Simulation summary

Compound & Space group & Case & Functional & Remark & Result \\
\hline
NbRhAg2 & P4/mmm & - & PET-OMAD-S (machine-learned potential) & - & lowest optical phonon at the zone centre (negative if imaginary) 84.06 cm⁻¹ \\
hcp Fe & P63/mmc & +1.5% biaxial strain in the (11-20) plane, other dimensions held & hybrid DFT (HSE06) & - & lowest optical phonon at the zone centre (negative if imaginary) 247.7 cm⁻¹ \\
BeIn2SnAs2P2 & C2 & at 1 GPa & DFT (PBEsol) & - & lowest optical phonon at the zone centre (negative if imaginary) 66.45 cm⁻¹ \\
In$_{3}$P$_{2}$ & No. 166 & with the lattice vectors of In$_{3}$As$_{2}$ & hybrid DFT (HSE06) & - & lowest optical phonon at the zone centre (negative if imaginary) 45.94 cm⁻¹ \\
AlB2-type ScB2 & P6/mmm & - & HSE03 & - & lowest optical phonon at the zone centre (negative if imaginary) 426.3 cm⁻¹ \\
W$_{2}$MoN$_{3}$ & No. 8 & - & DFT (PBEsol) & - & lowest optical phonon at the zone centre (negative if imaginary) 130.8 cm⁻¹ \\
ZnRh$_{2}$Ba$_{2}$ & No. 71 & - & PET-OMat-S (machine-learned potential) & - & lowest optical phonon at the zone centre (negative if imaginary) 58.93 cm⁻¹ \\
Pt$_{4}$Mo & No. 87 & biaxially strained by +1% in the (001) plane & DFT (r2SCAN) & - & lowest optical phonon at the zone centre (negative if imaginary) 108.8 cm⁻¹ \\
AlSc$_{2}$Na$_{3}$Sb$_{3}$H$_{3}$ & No. 146 & - & PET-MAD-S 1.6+D3(BJ) (machine-learned potential) & - & lowest optical phonon at the zone centre (negative if imaginary) 27.40 cm⁻¹ \\
Al$_{2}$LuYO$_{6}$ & No. 148 & - & SevenNet-l3i5 (machine-learned potential) & - & lowest optical phonon at the zone centre (negative if imaginary) 87.91 cm⁻¹ \\
GaZn$_{2}$LiS$_{4}$ & No. 121 & - & hybrid DFT (HSE06) & - & lowest optical phonon at the zone centre (negative if imaginary) 101.9 cm⁻¹ \\
TlIn$_{2}$RbSe$_{4}$ & No. 187 & - & PET-MAD-S 1.6 (machine-learned potential) & - & lowest optical phonon at the zone centre (negative if imaginary) 34.29 cm⁻¹ \\
Zr4CdGa & I422 & +2% uniaxial strain along [110] & hybrid DFT (HSE06) & - & lowest optical phonon at the zone centre (negative if imaginary) 97.78 cm⁻¹ \\
Heusler InNi$_{2}$Mg & - & - & PET-OMat-S (machine-learned potential) & - & lowest optical phonon at the zone centre (negative if imaginary) 127.0 cm⁻¹ \\
Al$_{2}$Cu$_{2}$PdPtTi$_{2}$ & No. 115 & - & DFT (PBEsol) & - & lowest optical phonon at the zone centre (negative if imaginary) 47.95 cm⁻¹; resistivity from phonons at 300 K (in the basal plane) 84.52 μΩ cm; resistivity from phonons at 300 K (along c) 96.14 μΩ cm; electron-phonon coupling constant λ 0.453; electrons' mean free path at 300 K 2.873 nm \\
Cu$_{4}$Nb & No. 87 & - & PET-OMat-S (machine-learned potential) & - & lowest optical phonon at the zone centre (negative if imaginary) 121.7 cm⁻¹ \\
SnCl$_{3}$ & No. 148 & - & r2SCAN+D3(BJ) & - & lowest optical phonon at the zone centre (negative if imaginary) 31.72 cm⁻¹ \\
2H-MoTe$_{2}$ & - & uniaxially strained by +1% along [11$\bar{2}$0] & r2SCAN+rVV10 & - & lowest optical phonon at the zone centre (negative if imaginary) 23.31 cm⁻¹ \\
AgZnSbO4 & I-4 & - & MACE-MPA-0 (machine-learned potential) & - & lowest optical phonon at the zone centre (negative if imaginary) 50.86 cm⁻¹ \\
PdAuCu & I4mm & - & EAM (force field) & doubtful: it relaxed to a cell whose proportions differ from the given one's by over 8% & lowest optical phonon at the zone centre (negative if imaginary) 98.16 cm⁻¹ \\
Sn$_{3}$Si$_{2}$C$_{3}$ & No. 42 & - & DFT (r2SCAN) & - & lowest optical phonon at the zone centre (negative if imaginary) -101.3 cm⁻¹ \\
W5Ag & Cmmm & -1% biaxial strain in the (001) plane & DFT (PBEsol) & - & lowest optical phonon at the zone centre (negative if imaginary) 58.92 cm⁻¹ \\
La4Ag3Zn & P4/mmm & at 8 GPa & hybrid DFT (HSE06) & - & lowest optical phonon at the zone centre (negative if imaginary) 44.89 cm⁻¹ \\
LaCsSe$_{2}$O$_{8}$ & No. 164 & - & BEEF-vdW & - & lowest optical phonon at the zone centre (negative if imaginary) -56.09 cm⁻¹ \\